BiRu3O6 (R3), iron substitutional on ruthenium (Fe_Ru) (site 2 of 3), 1 in 9 by DFT-r2SCAN (remark: doubtful: the cells may be in different spin or electronic states, so their differences needn't come from the stated change) -> DOS within ~0.4 eV of E_F 0.495 states/eV per atom, total magnetization of the cell 4.319 μ_B
Sc4BiTe3 (Cmmm) by GAM -> DOS within ~0.4 eV of E_F 0.721 states/eV per atom
LaScRhSi2 (I-4m2) by DFT-HSE06 -> DOS within ~0.4 eV of E_F 0.341 states/eV per atom
YCo2AlC (Cmcm), hafnium substitutional on yttrium (Hf_Y), 1 in 6 by r2SCAN+SOC -> DOS within ~0.4 eV of E_F 0.545 states/eV per atom
HfNb3CN2 (C2), silicon substitutional on carbon (Si_C), 1 in 5 by SG4 -> DOS within ~0.4 eV of E_F 0.425 states/eV per atom
ScCoNiGa (F-43m), neutral Sc-on-Ga antisite, 32-atom cell by DFT-PBEsol -> DOS within ~0.4 eV of E_F 0.693 states/eV per atom, total magnetization of the cell 0.000 μ_B, largest atomic spin magnetic moment 0.000 μ_B
CoNi2Cu5 (Pm), neutral copper vacancy (V_Cu) (next to 10 Cu and 2 Ni), 32-atom cell by DFT-HSE06 -> DOS within ~0.4 eV of E_F 0.254 states/eV per atom, near-E_F spin polarization -15.96 %, total magnetization of the cell 14.68 μ_B, largest atomic spin magnetic moment 2.186 μ_B
AgAl4 (C2/m), Si substituting for Al, 1 in 24 by r2SCAN+rVV10+SOC -> DOS within ~0.4 eV of E_F 0.341 states/eV per atom